According to r2SCAN, the (100) surface of La3Al2B3O12 in Ia-3d (remark: perhaps lowered by a distortion) has a surface energy of 1.1 J/m².
At the r2SCAN level, the (321) facet of CuNb<sub>6</sub>Te in Pm-3 shows a surface energy of 2.0 J/m².
At the r2SCAN+rVV10 level, the (11-2) facet of AcSe<sub>2</sub> in P2<sub>1</sub>/c shows a surface energy of 0.8 J/m².
At the r2SCAN level, the (230) facet of Ag<sub>2</sub>S<sub>4</sub>SiZn in Pc (remark: perhaps lowered by a distortion) shows a surface energy of 0.4 J/m².
At the r2SCAN level, the (210) facet of CoPTi in Pnma (no spin) shows a surface energy of 2.1 J/m².
According to r2SCAN+rVV10, the (010) facet of Al<sub>3</sub>AsP<sub>2</sub> in Cmc2<sub>1</sub> has a surface energy of 1.0 J/m².
According to r2SCAN, the (111) surface of Al5O3N3 in Pmm2 (remark: may be polar) has a surface energy of 2.5 J/m².
At the r2SCAN level, the (401) facet of Ge<sub>2</sub>Os<sub>5</sub>Ti<sub>3</sub> in P4/mbm (remark: perhaps lowered by a distortion) shows a surface energy of 1.7 J/m².
According to r2SCAN, the (012) facet of BiCLa<sub>3</sub> in Pnma has a surface energy of 0.7 J/m².
At the r2SCAN+rVV10 level, the (10-10) facet of CGa<sub>2</sub>Ta<sub>2</sub> in P6<sub>3</sub>/mmc shows a surface energy of 2.0 J/m².
At the r2SCAN+rVV10 level, the (101) facet of InPt<sub>2</sub>Sr<sub>2</sub> in C2/c shows a surface energy of 0.9 J/m².
At the r2SCAN level, the (0001) surface of CsThAu2Sb2 in P63/mmc shows a surface energy of 0.3 J/m².
According to r2SCAN, the (010) surface of NdNiO3 in Pnma has a surface energy of 1.8 J/m².
At the r2SCAN+rVV10 level, the (100) facet of orthorhombic InS in Pnnm shows a surface energy of 0.7 J/m².
According to r2SCAN, the (0001) surface of LiTi2CO2 in P63/mmc has a surface energy of 0.8 J/m².
According to r2SCAN, the (01-15) facet of BiHf<sub>2</sub>NaO<sub>6</sub> in R3 has a surface energy of 1.3 J/m².